Q: What does r2SCAN+rVV10 give for RhHg₄ (Im-3m, cubic)?
A: The mass density is 12.53 g cm⁻³, the energy above the convex hull of competing phases is -28 meV atom⁻¹, the energy of cohesion is 1.82 eV atom⁻¹ and the DOS(EF) is 0.45 per eV per atom.

Task: estimate the r²SCAN result for Ti₈Ru₁₃Ge₇ (R3m, rhombohedral).
Answer: mass density 9.41 g cm⁻³, energy above the convex hull of competing phases 37 meV atom⁻¹, energy of cohesion 5.96 eV atom⁻¹ and DOS(EF) 0.10 per eV per atom

Experimentally, BaMg2Bi2 (P-3m1) has a density of 5.95 g/cm³ (Al2CaSi2 type, X-ray density).
Q: What does r2SCAN+rVV10 give for BaMg₂Bi₂ (P-3m1, trigonal)?
A: The mass density is 5.93 g cm⁻³, the energy above the convex hull of competing phases is -99 meV atom⁻¹ and the energy of cohesion is 2.98 eV atom⁻¹.

Q: What does r2SCAN+rVV10 give for Hf₁₅N₁₆ (R-3m, rhombohedral)?
A: The mass density is 13.32 g cm⁻³, the energy above the convex hull of competing phases is 50 meV atom⁻¹, the energy of cohesion is 7.66 eV atom⁻¹ and the DOS(EF) is 0.10 per eV per atom.

Q: What does GGA-PBEsol give for ZrGaAl₂ (P4/mmm, tetragonal)?
A: The mass density is 5.33 g cm⁻³, the energy above the convex hull of competing phases is 49 meV atom⁻¹ and the DOS(EF) is 0.44 per eV per atom.

Task: estimate the r²SCAN result for La2SiC (Cmcm).
Answer: mass density 5.57 g cm⁻³, energy above the convex hull of competing phases 214 meV atom⁻¹, energy of cohesion 5.40 eV atom⁻¹ and DOS(EF) 0.41 per eV per atom

Task: estimate the r²SCAN result for NaCuAl2S4 (Pmn21).
Answer: mass density 2.72 g cm⁻³, energy above the convex hull of competing phases 52 meV atom⁻¹ and energy of cohesion 4.14 eV atom⁻¹

Q: What does r²SCAN give for YZnAsO (P4/nmm, tetragonal)?
A: The mass density is 5.91 g cm⁻³, the energy above the convex hull of competing phases is -24 meV atom⁻¹ and the energy of cohesion is 4.85 eV atom⁻¹.

In the lab, Sc2Se3 (Fddd) shows a cohesive energy of 4.91 eV per atom (heats of formation). In the lab, Sc2Se3 (Sc2S3 type, orthorhombic, Fddd) shows a density of 4.55 g/cm³ (298 K).
Task: estimate the r2SCAN+rVV10 result for Sc₂Se₃ (R-3m, rhombohedral).
Answer: mass density 4.50 g cm⁻³ and energy of cohesion 5.21 eV atom⁻¹

Task: estimate the r²SCAN result for CuPt₃O₄ (Cmmm, orthorhombic).
Answer: mass density 11.97 g cm⁻³, energy above the convex hull of competing phases 39 meV atom⁻¹, energy of cohesion 4.59 eV atom⁻¹ and DOS(EF) 0.39 per eV per atom

Q: What does r²SCAN give for K₄SnO (F-43m, cubic)?
A: The mass density is 2.34 g cm⁻³, the energy above the convex hull of competing phases is 113 meV atom⁻¹, the energy of cohesion is 2.21 eV atom⁻¹ and the DOS(EF) is 0.38 per eV per atom.

When CsDyZnSe3 (Cmcm) is measured, the density is 5.59 g/cm³ (orthorhombic, 153 K, X-ray density).
Task: estimate the r²SCAN result for CsDyZnSe₃ (Cmcm, orthorhombic).
Answer: mass density 5.44 g cm⁻³ and energy above the convex hull of competing phases -34 meV atom⁻¹

Task: estimate the r²SCAN result for Ru₄Ta₃O₁₄ (P4₂/mnm, tetragonal).
Answer: mass density 8.36 g cm⁻³, energy of cohesion 6.29 eV atom⁻¹ and DOS(EF) 0.427 per eV per atom

Q: What does r2SCAN+D4 give for CdP2O6N2H6 (P-3)?
A: The mass density is 3.16 g cm⁻³ and the energy above the convex hull of competing phases is 18 meV atom⁻¹.

Task: estimate the r2SCAN+U result for CuTaWO6 (P-421m).
Answer: mass density 8.26 g cm⁻³ and energy above the convex hull of competing phases 50 meV atom⁻¹

Q: What does r2SCAN+D4 give for Ta₂Se (P4/nmm, tetragonal)?
A: The mass density is 12.79 g cm⁻³, the energy above the convex hull of competing phases is -3 meV atom⁻¹ and the DOS(EF) is 0.64 per eV per atom.

Task: estimate the r²SCAN result for Ti₂CuAuSi₂ (Pmn2₁, orthorhombic).
Answer: mass density 7.76 g cm⁻³, energy of cohesion 4.84 eV atom⁻¹ and DOS(EF) 0.607 per eV per atom

Q: What does r²SCAN give for Ca8Zn2Zr3O16 (C2/m)?
A: The mass density is 4.10 g cm⁻³, the energy above the convex hull of competing phases is 159 meV atom⁻¹ and the energy of cohesion is 5.87 eV atom⁻¹.

Task: estimate the r²SCAN result for MgPtSi (P-62m, hexagonal).
Answer: mass density 8.71 g cm⁻³, energy above the convex hull of competing phases 102 meV atom⁻¹, energy of cohesion 4.69 eV atom⁻¹ and DOS(EF) 0.31 per eV per atom

Q: What does r²SCAN give for Tl₂Zn₃F₈ (C2/m, monoclinic)?
A: The mass density is 5.94 g cm⁻³, the energy above the convex hull of competing phases is 32 meV atom⁻¹ and the energy of cohesion is 3.57 eV atom⁻¹.

Q: What does r²SCAN give for NaLi₃WO₅ (P-1, triclinic)?
A: The mass density is 5.14 g cm⁻³, the energy above the convex hull of competing phases is 33 meV atom⁻¹ and the energy of cohesion is 5.10 eV atom⁻¹.

Task: estimate the r2SCAN+rVV10 result for Na₄O(OH)₂ (I4/mmm, tetragonal).
Answer: mass density 2.09 g cm⁻³, energy above the convex hull of competing phases 54 meV atom⁻¹ and energy of cohesion 3.36 eV atom⁻¹

Experimentally, AlAs (F-43m) has a cohesive energy of 3.78 eV per atom (bulk 3D crystal). Experimentally, AlAs (cubic, F-43m) has a density of 3.76 g/cm³ (300 K).
Task: estimate the r²SCAN result for wurtzite AlAs.
Answer: mass density 3.70 g cm⁻³, energy above the convex hull of competing phases 6 meV atom⁻¹ and energy of cohesion 3.85 eV atom⁻¹

Task: estimate the r2SCAN+rVV10 result for Zn₂AlSbTe₂ (Cc, monoclinic).
Answer: mass density 5.19 g cm⁻³, energy above the convex hull of competing phases 17 meV atom⁻¹ and energy of cohesion 2.90 eV atom⁻¹